Computed values

Sn2AsI (R-3m), (11-20) surface, 4.2 Å film / RPBE / ionization potential (IP): 4.14 eV
germanium carbide (GeC) (P6_3/mmc), sheet, 2 ML / HSE06@PBE / ionization potential (IP): 5.34 eV